DFT results

Compound & Case & Functional & Remark & ΔEB(O 1s, initial state) with respect to the pristine-film O average [eV] & Defect-induced initial-state shift in the O 1s binding energy of the same atom [eV] \\
\hline
a-InGaZnO (In:Ga:Zn = 2:1:3) & O atom (bonded to 2 In and 2 Zn; 3.16 Å from the defect) at interstitial H (charge -1; as a hydroxyl; nearest metals In at 2.3 Å, In at 2.5 Å, Zn at 2.5 Å, Zn at 2.6 Å and Zn at 2.7 Å) & r2SCAN meta-GGA & not checked against measurements; a learned potential made the glass; metals trap two of the electrons, and in HSE06 such forms are almost never as stable as charge +1; without the cell's charged background, about 0.2 eV higher per unit of positive charge; with the core hole its sign may differ & -0.38 & -0.03 \\
a-InGaZnO (In:Ga:Zn = 4:1:1) & O atom (bonded to 2 In, 1 Ga and 1 Zn; 3.44 Å from the defect) at an O vacancy with one H 3.2 Å away (charge -1; as H on metal; the missing O was bonded to 2 In, 1 Ga and 1 Zn; the metals nearest to the vacant site are Ga at 1.5 Å, In at 1.9 Å, In at 2.1 Å, Ga at 3.7 Å and In at 3.8 Å) & r2SCAN meta-GGA & not checked against measurements; a learned potential made the glass; it may ionize in a larger cell; metals trap two of the electrons, and in HSE06 such forms are almost never as stable as charge +1; includes a lasting rearrangement of the glass; without the cell's charged background, about 0.2 eV higher per unit of positive charge; with the core hole its sign may differ & 0.18 & 0.00 \\
low-density amorphous InGaZnO₄ (5.53 g/cm³) & O atom (bonded to 1 Ga and 2 Zn; 3.78 Å from the defect) at two interstitial H from a split H2 (charge 0; as one H on metal and a hydroxyl; the metals nearest to either H are Zn at 1.6 Å, Ga at 2.4 Å, Zn at 2.5 Å, Ga at 2.6 Å and Zn at 2.7 Å) & r2SCAN meta-GGA & not checked against measurements; a learned potential made the glass; with the core hole its sign may differ & 0.01 & 0.11 \\
a-InGaZnO (In:Ga:Zn = 1:2:1) & O atom (bonded to 1 In and 2 Ga; 3.87 Å from the defect) at interstitial H (charge -1; as a hydroxyl; nearest metals Ga at 2.2 Å, Zn at 2.4 Å, Zn at 2.5 Å, Ga at 2.5 Å and Zn at 2.6 Å) & r2SCAN meta-GGA & not checked against measurements; a learned potential made the glass; metals trap two of the electrons, and in HSE06 such forms are almost never as stable as charge +1; includes a lasting rearrangement of the glass; without the cell's charged background, about 0.2 eV higher per unit of positive charge; with the core hole its sign may differ & 0.31 & 0.53 \\